First-principles data

the Σ3 (55-1)/(117)[1-10] asymmetric tilt grain boundary in rock-salt TiN was studied in r²SCAN (remark: not checked against measurements; a lower structure may exist), where its grain boundary energy equals 1.981 J/m2 and its V_exc per unit area equals 0.49 Å.

The reaction Hf(MeCp)2Me(OMe) → Hf(MeCp)2(OMe)* + Me* (Hf(MeCp)2Me(OMe) = methoxo(methyl)bis(methylcyclopentadienyl)hafnium) at a full inhibitor layer of acetic acid (bound by AcOH → C2H3O2* + ½ H2; 7.6 per nm²), less one molecule per cell, on Ru(0001) (clean surface) (1.57 nm² cell) was studied in rev-vdW-DF2//r2SCAN+rVV10 (remark: not checked against measurements; a surface atom is drawn up, over an unknown barrier; from a constrained structure, not a true saddle; the inhibitors move aside, over an unknown barrier), where its ETS − E(separated reactants) equals 4.09 eV, its activation barrier relative to the adsorbed state equals 4.60 eV and its increase in TS energy caused by the inhibitor, relative to the uninhibited surface, each at its best site equals 5.30 eV.